Relaxed structures from a DFT study of C on Si's site at the C core of the basal 90° Shockley partial in SiC (P63mc)

They can include metastable forms and reference structures, such as a clean host or a free molecule. Learned potentials proposed many of the starting structures, and made any amorphous part.

The defect in the dipole's cell (C449Si447), relaxed in r2SCAN:
896
Lattice="19.5304 -20.1947 -1.4829 17.7455 20.1947 1.5496 0 0 12.3107" pbc="T T T"
C 7.041 -2.947 -0.116
Si 5.38 -2.205 -0.085
C 19.1 -17.969 -0.028
Si 20.895 -17.342 -0.024
C 15.687 -15.425 -0.012
C 20.98 -15.449 -0.003
Si 17.461 -14.801 -0.004
Si 22.771 -14.824 0.005
C 17.498 -12.908 0.015
C 22.812 -12.92 0.027
Si 15.735 -12.276 0.015
Si 21.04 -12.285 0.025
Si 26.387 -12.321 0.047
C 10.428 -10.413 0.021
C 15.736 -10.397 0.031
C 21.052 -10.391 0.041
Si 13.963 -9.779 0.03
Si 19.272 -9.76 0.04
C 8.649 -7.945 0.002
C 13.943 -7.902 0.047
Si 10.42 -7.35 0.034
C 31.815 -5.319 0.028
Si 6.948 -4.829 -0.047
Si 28.181 -4.577 0.036
C 33.74 -2.812 -0.005
C 28.171 -2.603 0.001
Si 31.97 -2.151 -0.021
C 26.399 -10.402 0.053
Si 24.619 -9.75 0.051
C 19.251 -7.864 0.058
C 24.617 -7.833 0.065
C 29.974 -7.829 0.052
Si 15.698 -7.26 0.056
Si 21.023 -7.231 0.065
Si 26.4 -7.18 0.066
C 10.411 -5.501 0.057
C 15.647 -5.376 0.079
C 20.97 -5.339 0.085
C 26.385 -5.258 0.08
Si 12.136 -4.813 0.075
Si 17.394 -4.728 0.085
Si 22.739 -4.693 0.093
C 12.073 -2.925 0.119
C 17.278 -2.835 0.109
C 22.621 -2.799 0.123
Si 10.303 -2.38 0.125
Si 15.482 -2.22 0.115
Si 20.793 -2.187 0.115
Si 26.226 -2.075 0.131
C 15.247 -0.335 0.14
C 20.575 -0.303 0.134
C 7.23 0.326 0.062
Si 18.767 0.323 0.122
Si 13.413 0.271 0.178
Si 24.046 0.37 0.193
C 25.841 -0.22 0.299
C 9.801 -0.529 0.376
C 8.181 -0.443 0.959
C 29.622 -0.195 1.303
C 4.452 -2.853 1.448
Si 7.869 -2.336 1.411
C 2.925 -0.311 1.429
Si 4.734 0.322 1.418
Si 31.412 0.385 1.426
Si 18.242 -17.332 1.514
C 23.648 -15.463 1.545
C 18.326 -15.441 1.532
Si 14.831 -14.777 1.53
Si 20.107 -14.811 1.54
C 14.856 -12.894 1.55
Si 13.09 -12.271 1.55
Si 7.769 -7.337 1.532
C 7.78 -5.476 1.511
C 31.001 -2.76 1.531
Si 2.721 -2.207 1.457
Si 34.673 -2.185 1.528
Si 29.21 -2.052 1.5
C 34.883 -0.291 1.492
Si 36.685 0.335 1.507
C 4.905 2.202 1.463
C 31.585 2.274 1.499
Si 6.738 2.759 1.466
Si 33.359 2.882 1.515
Si 28.165 3.021 1.525
C 6.809 4.667 1.5
C 28.177 4.87 1.54
Si 29.947 5.451 1.539
C 12.204 9.771 1.548
Si 10.428 10.433 1.543
Si 15.777 10.407 1.55
C 15.803 12.31 1.53
C 21.105 12.293 1.534
Si 17.588 12.934 1.528
Si 22.878 12.9 1.534
Si 12.243 12.972 1.528
C 17.65 14.828 1.508
C 22.921 14.781 1.511
Si 14.102 15.485 1.505
Si 19.442 15.459 1.504
C 19.563 17.356 1.476
Si 17.817 17.998 1.475
C 20.15 -12.912 1.56
C 25.485 -12.947 1.58
Si 18.382 -12.282 1.558
Si 23.71 -12.294 1.572
C 13.087 -10.405 1.565
C 18.388 -10.394 1.575
C 23.725 -10.39 1.586
Si 11.313 -9.804 1.562
Si 16.613 -9.765 1.574
Si 21.942 -9.754 1.584
Si 27.291 -9.751 1.595
C 11.303 -7.942 1.571
C 16.59 -7.876 1.592
C 21.929 -7.851 1.601
C 27.297 -7.821 1.602
Si 13.055 -7.296 1.585
Si 18.353 -7.243 1.599
Si 23.708 -7.21 1.606
Si 29.081 -7.173 1.589
C 13.02 -5.422 1.609
C 18.297 -5.355 1.62
C 23.667 -5.311 1.626
C 29.095 -5.238 1.577
Si 9.537 -4.888 1.588
Si 14.753 -4.752 1.62
Si 20.055 -4.714 1.627
Si 30.927 -4.661 1.564
Si 25.447 -4.646 1.63
C 9.539 -3.041 1.645
C 14.649 -2.86 1.649
Si 18.126 -2.201 1.648
C 10.496 2.073 1.642
C 15.933 2.2 1.64
C 21.247 2.231 1.642
C 26.429 2.39 1.637
Si 12.292 2.76 1.636
Si 17.697 2.837 1.633
Si 22.985 2.878 1.642
C 12.227 4.662 1.599
C 17.611 4.726 1.607
C 22.919 4.763 1.608
Si 8.616 5.269 1.56
Si 14.013 5.326 1.598
Si 19.376 5.366 1.604
Si 24.662 5.434 1.594
C 8.632 7.206 1.554
C 13.987 7.234 1.576
C 19.338 7.26 1.581
C 24.642 7.304 1.575
C 29.953 7.321 1.558
Si 12.198 7.854 1.566
Si 17.557 7.88 1.576
Si 22.868 7.899 1.577
Si 28.178 7.924 1.561
C 17.551 9.773 1.556
C 22.857 9.772 1.561
Si 21.091 10.404 1.555
Si 26.397 10.386 1.563
C 19.935 -2.821 1.651
C 25.352 -2.746 1.667
Si 12.862 -2.262 1.664
Si 23.488 -2.156 1.666
C 12.546 -0.384 1.736
C 17.917 -0.316 1.661
C 23.218 -0.278 1.718
Si 16.101 0.308 1.669
Si 21.417 0.339 1.677
Si 10.661 0.178 1.841
Si 26.623 0.545 1.881
Si 7.454 0.234 2.745
Si 28.833 0.548 2.806
C 5.601 -0.344 2.909
Si 6.936 -4.835 3.034
C 7.009 -2.959 2.975
Si 5.33 -2.24 2.987
C 32.239 -0.263 2.979
Si 2.067 0.326 2.978
Si 34.038 0.349 3.026
C 7.667 2.116 2.982
C 2.229 2.217 2.998
C 29.007 2.395 3.042
Si 4.035 2.839 3.002
Si 30.766 2.943 3.046
Si 5.922 5.333 3.042
C 14.979 14.841 3.047
C 20.297 14.817 3.046
Si 22.08 15.438 3.04
Si 16.783 15.467 3.043
C 16.901 17.365 3.019
C 19.099 -17.969 3.052
Si 20.894 -17.343 3.057
C 15.687 -15.425 3.066
C 20.98 -15.449 3.077
Si 17.461 -14.801 3.074
Si 22.771 -14.821 3.086
C 17.498 -12.908 3.093
C 22.812 -12.918 3.107
Si 15.735 -12.276 3.092
Si 21.04 -12.285 3.103
Si 26.387 -12.316 3.127
C 10.427 -10.413 3.097
C 15.736 -10.397 3.109
C 21.052 -10.39 3.119
C 26.398 -10.398 3.131
Si 13.963 -9.778 3.107
Si 19.272 -9.76 3.118
Si 24.619 -9.748 3.129
C 8.648 -7.943 3.077
C 13.942 -7.9 3.122
C 19.251 -7.863 3.135
C 24.616 -7.831 3.143
C 29.974 -7.828 3.129
Si 10.419 -7.346 3.105
Si 15.697 -7.259 3.132
Si 21.023 -7.231 3.142
Si 26.4 -7.179 3.144
C 10.41 -5.494 3.123
C 31.815 -5.318 3.106
Si 28.181 -4.577 3.114
C 33.74 -2.812 3.073
C 28.171 -2.603 3.079
Si 31.97 -2.151 3.057
C 34.204 2.239 3.052
Si 9.535 2.69 3.135
C 9.521 4.621 3.117
C 14.93 4.707 3.143
C 20.273 4.739 3.148
C 25.543 4.834 3.134
C 30.811 4.817 3.073
Si 11.315 5.291 3.129
Si 16.706 5.352 3.14
Si 22.029 5.384 3.143
Si 27.299 5.468 3.09
C 11.307 7.214 3.109
C 16.669 7.252 3.118
C 21.995 7.271 3.12
C 27.293 7.329 3.098
Si 9.527 7.859 3.093
Si 14.882 7.87 3.111
Si 20.219 7.887 3.116
Si 25.519 7.917 3.11
C 9.535 9.783 3.082
C 14.882 9.771 3.092
C 20.208 9.772 3.097
C 25.511 9.778 3.103
Si 13.104 10.413 3.085
Si 18.439 10.407 3.091
Si 23.739 10.394 3.096
C 13.128 12.326 3.069
C 18.461 12.304 3.07
C 23.742 12.269 3.078
Si 14.922 12.944 3.066
Si 20.239 12.926 3.069
C 15.646 -5.376 3.154
C 20.97 -5.339 3.162
C 26.385 -5.257 3.158
Si 12.14 -4.816 3.151
Si 17.394 -4.728 3.162
Si 22.739 -4.693 3.171
C 12.082 -2.934 3.194
C 17.278 -2.835 3.184
C 22.622 -2.799 3.2
Si 10.32 -2.398 3.215
Si 15.48 -2.22 3.189
Si 20.794 -2.187 3.192
Si 26.226 -2.075 3.209
C 15.245 -0.335 3.212
C 20.575 -0.303 3.211
Si 18.768 0.323 3.198
C 13.238 2.166 3.185
C 18.603 2.216 3.176
C 23.865 2.261 3.188
Si 15.013 2.815 3.173
Si 20.354 2.853 3.175
Si 25.568 2.972 3.174
Si 13.41 0.273 3.251
Si 24.046 0.37 3.271
C 25.841 -0.22 3.377
C 9.886 -0.566 3.489
C 8.309 -0.556 4.136
C 29.623 -0.195 4.381
C 4.439 -2.869 4.534
Si 7.892 -2.384 4.504
Si 2.716 -2.209 4.539
C 2.927 -0.313 4.507
Si 4.749 0.303 4.471
Si 31.413 0.385 4.504
C 4.928 2.193 4.525
Si 6.767 2.779 4.529
C 18.006 19.893 4.531
Si 18.242 -17.333 4.592
C 23.653 -15.468 4.62
C 18.326 -15.441 4.611
Si 14.831 -14.777 4.607
Si 20.107 -14.811 4.618
C 14.855 -12.894 4.627
C 20.15 -12.912 4.638
Si 13.09 -12.271 4.627
Si 18.382 -12.282 4.636
C 13.087 -10.405 4.641
Si 11.312 -9.803 4.638
C 11.301 -7.94 4.644
Si 7.768 -7.341 4.61
C 7.781 -5.484 4.589
Si 30.927 -4.661 4.642
C 31.002 -2.76 4.609
Si 34.674 -2.185 4.607
Si 29.211 -2.052 4.578
C 34.882 -0.291 4.572
Si 36.685 0.334 4.589
C 31.585 2.274 4.577
Si 33.359 2.881 4.593
Si 28.165 3.021 4.602
C 6.814 4.682 4.579
C 28.177 4.869 4.617
Si 8.623 5.286 4.639
Si 29.946 5.451 4.616
C 8.634 7.217 4.633
C 29.952 7.321 4.635
Si 12.202 7.861 4.645
Si 28.178 7.924 4.638
C 12.206 9.775 4.627
C 17.551 9.772 4.633
C 22.857 9.772 4.638
Si 10.429 10.435 4.621
Si 15.776 10.407 4.627
Si 21.09 10.402 4.632
Si 26.397 10.387 4.639
C 15.802 12.31 4.608
C 21.102 12.29 4.612
Si 17.587 12.934 4.606
Si 22.874 12.897 4.611
Si 12.243 12.972 4.606
C 17.649 14.827 4.585
C 22.911 14.775 4.588
Si 14.102 15.485 4.582
Si 19.44 15.457 4.581
C 19.562 17.354 4.553
Si 17.815 17.997 4.553
C 25.486 -12.945 4.66
Si 23.711 -12.294 4.651
C 18.388 -10.394 4.653
C 23.725 -10.389 4.664
Si 16.613 -9.765 4.651
Si 21.942 -9.754 4.662
Si 27.291 -9.75 4.674
C 16.59 -7.876 4.668
C 21.929 -7.851 4.679
C 27.297 -7.821 4.68
Si 13.055 -7.298 4.662
Si 18.353 -7.243 4.676
Si 23.708 -7.21 4.685
Si 29.081 -7.173 4.668
C 13.022 -5.425 4.685
C 18.297 -5.356 4.697
C 23.667 -5.311 4.704
C 29.095 -5.238 4.655
Si 9.545 -4.91 4.667
Si 14.755 -4.754 4.697
Si 20.055 -4.714 4.705
Si 25.447 -4.646 4.708
C 9.56 -3.08 4.724
C 14.655 -2.861 4.726
C 19.936 -2.821 4.727
C 25.352 -2.746 4.745
Si 12.871 -2.263 4.741
Si 18.127 -2.202 4.724
Si 23.487 -2.156 4.744
C 17.918 -0.316 4.736
Si 16.104 0.308 4.743
C 10.505 2.085 4.713
C 15.935 2.201 4.716
C 21.247 2.231 4.719
C 26.429 2.39 4.715
Si 12.3 2.766 4.713
Si 17.698 2.837 4.71
Si 22.985 2.878 4.72
C 12.234 4.669 4.676
C 17.612 4.726 4.684
C 22.919 4.763 4.686
Si 14.017 5.329 4.676
Si 19.377 5.367 4.681
Si 24.662 5.434 4.672
C 13.99 7.238 4.654
C 19.338 7.26 4.659
C 24.642 7.304 4.653
Si 17.557 7.88 4.654
Si 22.868 7.899 4.655
C 12.575 -0.381 4.819
C 23.218 -0.278 4.795
Si 21.417 0.339 4.755
Si 10.704 0.185 4.932
Si 26.623 0.545 4.959
Si 7.492 0.216 5.798
Si 28.833 0.548 5.883
C 5.623 -0.353 5.971
C 7.681 2.112 6.047
C 19.102 -17.969 6.129
Si 20.898 -17.345 6.133
C 15.687 -15.425 6.143
Si 6.94 -4.843 6.117
C 7.02 -2.971 6.062
Si 5.341 -2.248 6.059
Si 31.971 -2.151 6.135
C 32.24 -0.263 6.058
Si 2.077 0.324 6.056
Si 34.039 0.349 6.106
C 2.238 2.216 6.074
C 34.204 2.239 6.131
C 29.007 2.395 6.12
Si 4.051 2.831 6.071
Si 30.766 2.943 6.123
Si 5.926 5.335 6.121
C 13.128 12.327 6.148
C 18.46 12.302 6.148
Si 14.922 12.944 6.144
Si 20.236 12.923 6.147
C 14.979 14.841 6.125
C 20.293 14.812 6.125
Si 22.074 15.429 6.121
Si 16.783 15.467 6.121
C 16.901 17.365 6.098
C 20.982 -15.45 6.154
Si 17.46 -14.801 6.151
Si 22.775 -14.826 6.162
C 17.498 -12.908 6.171
C 22.814 -12.921 6.184
Si 15.735 -12.276 6.17
Si 21.041 -12.286 6.181
Si 26.388 -12.321 6.207
C 10.428 -10.413 6.174
C 15.736 -10.397 6.186
C 21.052 -10.391 6.197
C 26.398 -10.401 6.21
Si 13.963 -9.78 6.184
Si 19.272 -9.76 6.196
Si 24.62 -9.75 6.207
C 8.648 -7.946 6.155
C 13.943 -7.903 6.198
C 19.251 -7.864 6.213
C 24.617 -7.832 6.22
C 29.974 -7.828 6.208
Si 10.421 -7.354 6.184
Si 15.698 -7.26 6.209
Si 21.023 -7.231 6.22
Si 26.4 -7.179 6.222
C 10.415 -5.506 6.203
C 15.649 -5.377 6.231
C 20.97 -5.339 6.24
C 26.385 -5.258 6.236
C 31.816 -5.318 6.184
Si 12.144 -4.822 6.228
Si 17.395 -4.728 6.239
Si 22.739 -4.693 6.249
Si 28.181 -4.577 6.192
C 33.741 -2.812 6.152
C 28.171 -2.603 6.157
Si 9.545 2.69 6.209
C 9.526 4.624 6.193
C 14.933 4.709 6.221
C 20.273 4.739 6.225
C 25.543 4.834 6.212
C 30.81 4.817 6.15
Si 11.318 5.294 6.206
Si 16.707 5.353 6.218
Si 22.028 5.384 6.22
Si 27.299 5.468 6.167
C 11.309 7.218 6.186
C 16.67 7.252 6.196
C 21.995 7.271 6.197
C 27.293 7.329 6.175
Si 9.529 7.863 6.172
Si 14.883 7.871 6.19
Si 20.219 7.886 6.194
Si 25.519 7.917 6.187
C 9.536 9.786 6.161
C 14.882 9.771 6.17
C 20.208 9.771 6.175
C 25.511 9.778 6.179
Si 13.104 10.414 6.164
Si 18.438 10.406 6.169
Si 23.738 10.392 6.174
C 23.74 12.267 6.155
C 12.093 -2.939 6.269
C 17.282 -2.836 6.261
C 22.621 -2.799 6.278
Si 10.332 -2.407 6.287
Si 15.489 -2.221 6.265
Si 20.793 -2.187 6.27
Si 26.226 -2.075 6.287
C 15.261 -0.336 6.29
C 20.574 -0.303 6.289
Si 13.437 0.274 6.328
Si 18.767 0.323 6.276
Si 24.045 0.37 6.348
C 13.244 2.167 6.263
C 18.602 2.215 6.254
C 23.865 2.261 6.266
Si 15.017 2.816 6.251
Si 20.354 2.852 6.253
Si 25.568 2.972 6.251
C 25.84 -0.22 6.454
C 9.911 -0.572 6.558
C 8.337 -0.55 7.195
C 29.622 -0.195 7.458
Si 4.776 0.297 7.547
C 4.449 -2.865 7.614
Si 7.908 -2.375 7.587
Si 2.725 -2.209 7.617
C 2.947 -0.314 7.587
Si 31.412 0.386 7.582
C 4.938 2.187 7.6
Si 6.776 2.769 7.602
C 19.561 17.354 7.635
Si 17.816 17.997 7.634
C 18.011 19.893 7.611
Si 18.242 -17.332 7.668
C 23.655 -15.474 7.697
C 18.326 -15.441 7.687
Si 14.831 -14.777 7.685
Si 20.107 -14.811 7.694
C 25.49 -12.961 7.741
C 14.856 -12.894 7.705
C 20.15 -12.912 7.715
Si 13.09 -12.271 7.705
Si 18.382 -12.282 7.713
Si 23.714 -12.301 7.729
C 13.088 -10.406 7.72
C 18.388 -10.394 7.73
C 23.727 -10.393 7.741
Si 11.313 -9.806 7.716
Si 16.613 -9.765 7.729
Si 21.943 -9.756 7.74
C 11.303 -7.945 7.723
C 16.589 -7.876 7.747
Si 7.769 -7.344 7.689
Si 13.057 -7.302 7.739
Si 29.081 -7.173 7.746
C 7.784 -5.489 7.669
C 29.095 -5.238 7.733
Si 9.548 -4.916 7.743
Si 30.927 -4.661 7.72
C 31.001 -2.76 7.687
Si 34.675 -2.185 7.686
Si 29.21 -2.052 7.656
C 34.887 -0.291 7.651
Si 36.692 0.334 7.669
C 31.585 2.275 7.655
Si 33.358 2.882 7.67
Si 28.164 3.021 7.68
C 6.819 4.674 7.656
C 28.177 4.87 7.695
Si 8.626 5.283 7.716
Si 24.662 5.434 7.749
Si 29.946 5.451 7.694
C 8.635 7.215 7.71
C 13.99 7.237 7.732
C 19.338 7.26 7.737
C 24.642 7.304 7.73
C 29.953 7.321 7.713
Si 12.202 7.861 7.723
Si 17.557 7.88 7.732
Si 22.868 7.899 7.732
Si 28.178 7.924 7.715
C 12.206 9.775 7.706
C 17.551 9.772 7.712
C 22.857 9.771 7.716
Si 10.429 10.434 7.7
Si 15.776 10.407 7.706
Si 21.089 10.401 7.71
Si 26.397 10.385 7.717
C 15.802 12.31 7.686
C 21.102 12.289 7.69
Si 17.587 12.933 7.684
Si 22.874 12.894 7.69
Si 12.243 12.972 7.684
C 17.649 14.827 7.664
C 22.913 14.771 7.667
Si 14.103 15.485 7.661
Si 19.44 15.456 7.661
Si 27.291 -9.752 7.752
C 21.929 -7.852 7.756
C 27.297 -7.822 7.757
Si 18.353 -7.243 7.754
Si 23.708 -7.211 7.762
C 13.027 -5.432 7.76
C 18.297 -5.356 7.775
C 23.667 -5.311 7.781
Si 14.759 -4.756 7.773
Si 20.055 -4.714 7.783
Si 25.447 -4.646 7.786
C 9.572 -3.087 7.799
C 14.666 -2.864 7.801
C 19.935 -2.821 7.806
C 25.352 -2.746 7.823
Si 12.886 -2.269 7.814
Si 18.127 -2.202 7.803
Si 23.487 -2.157 7.822
C 17.919 -0.317 7.817
Si 16.105 0.307 7.825
Si 21.416 0.339 7.833
C 10.512 2.076 7.788
C 15.934 2.2 7.797
C 21.246 2.231 7.797
C 26.429 2.39 7.792
Si 12.302 2.766 7.79
Si 17.697 2.837 7.789
Si 22.985 2.878 7.798
C 12.235 4.669 7.754
C 17.611 4.726 7.763
C 22.919 4.763 7.764
Si 14.018 5.329 7.754
Si 19.377 5.366 7.76
C 12.602 -0.386 7.886
C 23.217 -0.278 7.873
Si 10.749 0.169 7.992
Si 26.622 0.545 8.036
Si 7.521 0.23 8.873
Si 28.832 0.548 8.961
C 7.027 -2.97 9.14
Si 5.357 -2.241 9.139
C 5.66 -0.349 9.063
C 32.239 -0.263 9.135
Si 2.099 0.324 9.139
C 7.686 2.105 9.132
Si 4.051 2.827 9.144
C 19.101 -17.968 9.205
Si 20.897 -17.343 9.208
C 15.687 -15.425 9.221
C 20.981 -15.45 9.229
Si 17.46 -14.801 9.228
Si 22.773 -14.827 9.237
C 17.498 -12.908 9.248
Si 15.735 -12.276 9.248
C 8.649 -7.947 9.234
Si 6.945 -4.84 9.195
C 33.74 -2.812 9.229
C 28.171 -2.603 9.235
Si 31.97 -2.15 9.212
Si 34.038 0.349 9.182
C 2.24 2.214 9.15
C 34.204 2.24 9.207
C 29.007 2.395 9.197
Si 30.765 2.943 9.201
C 30.81 4.817 9.228
Si 5.933 5.31 9.206
Si 27.299 5.468 9.245
C 9.536 9.782 9.24
C 14.882 9.77 9.249
Si 13.104 10.413 9.243
Si 18.439 10.406 9.247
C 13.128 12.326 9.226
C 18.461 12.303 9.226
C 23.741 12.266 9.234
Si 14.922 12.944 9.222
Si 20.238 12.924 9.225
C 14.98 14.841 9.203
C 20.296 14.814 9.204
Si 22.078 15.431 9.2
Si 16.784 15.467 9.2
C 16.903 17.365 9.178
C 22.812 -12.923 9.261
Si 21.04 -12.286 9.258
Si 26.389 -12.324 9.283
C 10.429 -10.413 9.253
C 15.736 -10.397 9.264
C 21.052 -10.391 9.274
C 26.399 -10.403 9.287
Si 13.963 -9.779 9.263
Si 19.272 -9.76 9.273
Si 24.62 -9.751 9.284
C 13.942 -7.901 9.279
C 19.251 -7.864 9.291
C 24.617 -7.833 9.298
C 29.974 -7.829 9.285
Si 10.423 -7.356 9.262
Si 15.697 -7.26 9.289
Si 21.023 -7.231 9.298
Si 26.4 -7.18 9.3
C 10.421 -5.509 9.281
C 15.647 -5.377 9.311
C 20.969 -5.34 9.318
C 26.385 -5.258 9.313
C 31.815 -5.319 9.261
Si 12.155 -4.833 9.304
Si 17.394 -4.728 9.318
Si 22.739 -4.693 9.326
Si 28.181 -4.577 9.269
C 12.123 -2.96 9.343
C 17.28 -2.836 9.341
Si 15.484 -2.222 9.348
Si 20.793 -2.187 9.348
C 13.238 2.164 9.344
C 18.602 2.215 9.333
C 23.865 2.261 9.343
Si 9.543 2.685 9.282
Si 15.013 2.814 9.331
Si 20.354 2.852 9.331
Si 25.568 2.972 9.329
C 9.525 4.618 9.268
C 14.93 4.707 9.3
C 20.273 4.739 9.303
C 25.544 4.834 9.289
Si 11.315 5.29 9.283
Si 16.705 5.352 9.297
Si 22.028 5.384 9.298
C 11.308 7.214 9.263
C 16.669 7.251 9.274
C 21.995 7.271 9.275
C 27.294 7.329 9.253
Si 9.528 7.856 9.252
Si 14.882 7.87 9.269
Si 20.219 7.886 9.272
Si 25.519 7.916 9.265
C 20.208 9.771 9.253
C 25.511 9.777 9.258
Si 23.738 10.392 9.252
C 22.621 -2.799 9.356
Si 10.373 -2.444 9.356
Si 26.226 -2.075 9.364
C 15.255 -0.337 9.374
C 20.574 -0.303 9.367
Si 13.426 0.271 9.412
Si 18.767 0.322 9.355
Si 24.045 0.37 9.426
C 25.84 -0.22 9.532
C 9.989 -0.619 9.573
C 8.518 -0.681 10.031
C 29.622 -0.195 10.536
Si 7.946 -2.352 10.646
Si 4.826 0.312 10.643
Si 18.242 -17.332 10.745
C 7.788 -5.487 10.746
C 4.464 -2.841 10.699
Si 2.732 -2.203 10.698
Si 29.21 -2.052 10.733
C 2.978 -0.311 10.68
C 34.884 -0.291 10.726
Si 36.688 0.335 10.741
Si 31.412 0.386 10.659
C 4.925 2.188 10.675
C 31.585 2.275 10.732
Si 6.763 2.696 10.699
Si 33.358 2.882 10.748
C 17.651 14.828 10.742
C 22.915 14.777 10.748
Si 14.102 15.484 10.738
Si 19.444 15.459 10.739
C 19.569 17.357 10.715
Si 17.822 17.998 10.712
C 18.025 19.893 10.692
C 23.651 -15.47 10.773
C 18.326 -15.441 10.765
Si 14.831 -14.777 10.763
Si 20.107 -14.811 10.771
C 25.486 -12.955 10.812
C 14.856 -12.894 10.783
C 20.15 -12.912 10.792
Si 13.09 -12.271 10.783
Si 18.382 -12.282 10.791
Si 23.712 -12.298 10.804
C 13.087 -10.405 10.798
C 18.388 -10.394 10.808
C 23.726 -10.392 10.819
Si 11.312 -9.804 10.796
Si 16.613 -9.765 10.807
Si 21.943 -9.756 10.817
Si 27.291 -9.752 10.828
C 11.302 -7.942 10.806
C 16.589 -7.876 10.825
C 21.929 -7.852 10.834
C 27.297 -7.822 10.835
Si 7.77 -7.342 10.766
Si 13.055 -7.3 10.822
Si 18.353 -7.243 10.832
Si 23.708 -7.211 10.839
Si 29.081 -7.174 10.823
C 13.023 -5.428 10.848
C 29.094 -5.238 10.81
Si 9.554 -4.917 10.822
Si 30.926 -4.661 10.797
C 31.001 -2.76 10.764
Si 34.674 -2.185 10.762
Si 28.164 3.021 10.758
C 6.823 4.628 10.75
C 12.226 4.66 10.832
C 17.611 4.726 10.841
C 22.919 4.763 10.841
C 28.177 4.87 10.773
Si 8.619 5.259 10.796
Si 14.012 5.325 10.833
Si 19.376 5.366 10.838
Si 24.662 5.434 10.827
Si 29.947 5.451 10.772
C 8.633 7.201 10.789
C 13.987 7.234 10.81
C 19.338 7.26 10.815
C 24.642 7.304 10.808
C 29.953 7.321 10.791
Si 12.198 7.854 10.802
Si 17.557 7.88 10.81
Si 22.868 7.899 10.81
Si 28.179 7.924 10.793
C 12.205 9.771 10.785
C 17.551 9.772 10.79
C 22.857 9.771 10.794
Si 10.429 10.432 10.778
Si 15.777 10.407 10.784
Si 21.09 10.402 10.788
Si 26.397 10.384 10.795
C 15.803 12.31 10.764
C 21.103 12.29 10.768
Si 17.588 12.934 10.762
Si 22.875 12.897 10.769
Si 12.243 12.972 10.762
C 18.297 -5.356 10.853
C 23.667 -5.311 10.859
Si 14.755 -4.754 10.855
Si 20.055 -4.714 10.861
Si 25.447 -4.646 10.863
C 9.59 -3.097 10.871
C 14.656 -2.862 10.886
C 19.935 -2.821 10.884
C 25.352 -2.746 10.9
Si 12.872 -2.267 10.9
Si 18.126 -2.202 10.882
Si 23.487 -2.156 10.899
C 17.918 -0.317 10.896
Si 16.102 0.307 10.905
Si 21.417 0.339 10.911
C 10.485 2.065 10.861
C 15.933 2.2 10.875
C 21.247 2.231 10.875
C 26.429 2.39 10.87
Si 12.288 2.757 10.87
Si 17.697 2.836 10.867
Si 22.985 2.878 10.876
C 12.569 -0.386 10.975
C 23.218 -0.278 10.951
Si 10.677 0.174 11.073
Si 26.623 0.545 11.114
Si 28.832 0.548 12.039
C 5.743 -0.255 12.209
C 32.239 -0.263 12.212
Si 2.079 0.327 12.206
C 2.234 2.217 12.227
Si 4.043 2.831 12.226
Si 34.038 0.349 12.258
C 7.57 1.897 12.254
C 34.204 2.239 12.285
C 29.007 2.395 12.275
Si 30.766 2.943 12.279
C 30.81 4.817 12.306
Si 5.927 5.32 12.273
Si 27.299 5.468 12.323
C 11.3 7.2 12.342
C 27.294 7.329 12.331
Si 9.525 7.853 12.327
Si 14.881 7.869 12.345
Si 25.519 7.917 12.343
C 9.535 9.78 12.316
C 14.882 9.77 12.325
C 20.209 9.772 12.331
C 25.511 9.778 12.336
Si 13.104 10.412 12.319
Si 18.44 10.407 12.325
Si 23.739 10.393 12.33
C 13.128 12.326 12.303
C 18.463 12.305 12.304
C 23.742 12.267 12.311
Si 14.922 12.944 12.299
Si 20.241 12.928 12.302
C 14.98 14.841 12.28
C 20.301 14.82 12.282
Si 22.085 15.444 12.281
Si 16.783 15.467 12.277
C 16.902 17.365 12.253
C 13.234 2.163 12.42
C 18.603 2.215 12.41
C 23.865 2.261 12.421
Si 9.5 2.601 12.377
Si 15.011 2.813 12.407
Si 20.354 2.852 12.408
Si 25.568 2.972 12.407
C 9.495 4.571 12.351
C 14.929 4.705 12.377
C 20.273 4.739 12.381
C 25.544 4.834 12.367
Si 11.301 5.266 12.363
Si 16.705 5.352 12.374
Si 22.029 5.384 12.376
C 16.668 7.251 12.351
C 21.995 7.271 12.353
Si 20.219 7.887 12.35
C 18.013 19.894 13.761
